DFT results

With MACE-MPA-0 (machine-learned potential), we obtain for CoCuCsS2 in I-4m2, #119 (+1.5% [001] uniaxial strain) a strain energy of 0.667 meV atom⁻¹ and a stress along the uniaxial loading direction (positive for tension) of 0.659 GPa.